Computed values

crystal; space group; functional; remark; enthalpy of formation [eV per atom]; experiment
Be2Zn; Fd-3m, no. 227; LDA; -; 0.0; -
InPdAu6; I4/mmm; r2SCAN; -; -0.2; -
AlGaMgS2SeTe; P1, no. 1; PBEsol; -; -0.8; -
AgIrSc2; P4/mmm, no. 123; MACE-MPA-0 (machine-learned potential); -; -0.7; -
BaAgInSn2; Imm2; PBEsol; -; -0.5; -
Ba3Sc2ZrS5O4; P1; MS-PBEl; doubtful: it includes the strain energy of another functional's geometry; -2.4; -
D022 Ni3V; I4/mmm, no. 139; vdW-DF2; -; -0.2; -
Mo3Sb2V3; R32, no. 155; TM; -; -0.3; -
GeMn2Se4; I-42m, no. 121; r2SCAN; doubtful: it relaxed to a cell whose proportions differ from the given one's by over 8%; -0.7; -
MgIn2Se4; I-42m; r²SCAN+D3(BJ); doubtful: it includes the strain energy of another functional's geometry; -0.9; -
Br6CsIn2Rb; Cm, no. 8; optB86b-vdW; doubtful: it includes the strain energy of another functional's geometry; -1.4; -
Pb5HgS6; P-3m1; r2SCAN; -; -0.6; -
Ba2La2O2Se3; C2/m, no. 12; LDA; -; -2.6; -
MgRh3B; Amm2; MACE-MPA-0 (machine-learned potential); -; -0.4; -
NaRhS2; P-3m1, no. 164; LDA; doubtful: it includes the strain energy of another functional's geometry; -0.9; -
Ag2CuIn; I4/mmm, no. 139; optB88-vdW; -; 0.0; -
ZrV3P2; I4mm; PET-OMat-S (machine-learned potential); -; -0.9; -
Ti3V3Mo2WCo3; Imm2; PBEsol; -; -0.2; -
rubidium hexafluorohafnate(IV) (Rb2HfF6); P-3m1, no. 164; HSE06; doubtful: it includes the strain energy of another functional's geometry; -3.6; -
magnesium aluminium oxide (MgAl2O4); R3m, no. 160; HSE06; doubtful: it includes the strain energy of another functional's geometry; -3.1; MgAl2O4 (spinel, Fd-3m): formation enthalpy = -2303.6 kJ/mol (298 K)
Zr4BN3; Pm-3m; MACE-MPA-0 (machine-learned potential); -; -1.5; -
SrCa2LaIr; P4/mmm; HSE06; -; -0.3; -
Cu4HfPd; F-43m, no. 216; PBEsol; -; -0.3; -
BaS2Sn; P21/m, no. 11; PET-OMAD-S (machine-learned potential); -; -1.3; -
C3Ta2V; P4/mmm, no. 123; HSE06; doubtful: it includes the strain energy of another functional's geometry; -0.6; -
Ge4W3; I4/mmm, no. 139; SevenNet-0 (machine-learned potential); -; 0.0; -
Ge3Si2C3; Fmm2; PBEsol; -; 0.3; -
YCuBC; P4/nmm; HSE06; -; -0.4; -
NbSSe3Sn; P3m1, no. 156; LDA; doubtful: it includes the strain energy of another functional's geometry; -0.5; -
Ba4SbTe2Cl; I4/mmm; vdW-DF-cx; -; -1.9; -
AsTaY; I4/mmm, no. 139; PET-OMAD-S (machine-learned potential); -; -0.9; -
CuHg2InS3Te; P1, no. 1; r2SCAN; -; -0.4; -